| Crystal | Symmetry | Method | Bulk modulus B_0 [GPa] |
|---|---|---|---|
| HfIrCoAl | F-43m | PET-OMat-S (machine-learned potential) | 188 |
| Ge5Si | P21 | DFT-r2SCAN | 67 |
| BeZn2S3 | Imm2 | PET-OMAD-S (machine-learned potential) | 81 |
| Pd2Ag3 | R-3m | EAM (force field) | 128 |
| TiMoSi2 | Pmn21 | SevenNet-0 (machine-learned potential) | 173 |
| Mg3Hg3Se4Te2 | P3m1 | PET-OMat-S (machine-learned potential) | 39 |
| VRuNiAu | Pmmm | PET-OMat-S (machine-learned potential) | 204 |
| CaZn2PCl3 | Pm | DFT-PBEsol | 29 |
| W3Cu | Pm-3n | PET-OMAD-S (machine-learned potential) | 258 |
| In2Ga2SSe3 | Pm | PET-OMat-S+D3(BJ) (machine-learned potential) | 30 |
| TaSi2C3 | Imm2 | PET-OMat-S (machine-learned potential) | 196 |
| Ti2MoPt | Fm-3m | DFT-PBEsol | 213 |